DFT results

With SevenNet-0+D3(BJ) (machine-learned potential), we obtain for C6Cl8O4 (P-1) (remark: doubtful: it relaxed to a cell whose proportions differ from the given one's by over 8%) a bulk modulus of 5 GPa.
With GGA-PBEsol, we obtain for orthorhombic Pd₆AlSb (Amm2) a density of states within about 0.4 eV of the Fermi level of 0.451 states/eV per atom.
With GGA-PBEsol, we obtain for orthorhombic PtNi₇ (Cmmm) (under biaxial strain of +1.6% in the (001) plane) a theoretical band gap of 0.00 eV.
With r²SCAN, we obtain for orthorhombic Mg₃HfTi₂Pt₆ (Cmmm) a net moment of 0.13 μB/atom.
With r²SCAN+D3(BJ), we obtain for KOsOCl4 (C2/m) (+1.6% uniaxial strain along [010]) (remark: doubtful) an energy relative to the unstrained cell of 3.894 meV/atom.
With GLLB-SC, we obtain for triclinic Ti₂PdS₆ (P-1) (remark: doubtful) a hole mass (harmonic mean over directions) of 1.069 m_e.
With HSE, we obtain for tetragonal Rb₂SeCl₄Br₂ (I4/mmm) (cell parameters taken from Rb₂SCl₄Br₂) a mean distance to the nearest neighbour of 2.703 Å and a mean distance from the Se site to its 6 nearest neighbours of 2.447 Å.
Calculations on trigonal CoNiV₂Sb₄ (P312) with r²SCAN yield an energy of formation of -0.06 eV/atom.
With GGA-PBEsol, we obtain for tetragonal RuFe₃Zn₄ (P4/mmm) an energy of formation of 0.10 eV/atom.
With PET-MAD-S 1.6 (machine-learned potential), we obtain for Ag4In4S6TeSe (P1) a shear modulus (Hill average) of 10.96 GPa, a Young's modulus (Hill average) of 30.27 GPa, a Poisson's ratio (Hill average) of 0.381, a longitudinal speed of sound in a polycrystal of 3.320 km/s, a transverse speed of sound in a polycrystal of 1.457 km/s and an elastic Debye temperature of 165.5 K.
Calculations on TiNi5 (C2/m) with MACE-MPA-0 (machine-learned potential) yield an energy of formation of -0.28 eV/atom.
Calculations on rhombohedral Ti₃MoCu₃ (R3m) with BEEF-vdW (remark: doubtful: it includes the strain energy of another functional's geometry) yield an energy of formation of 0.12 eV/atom.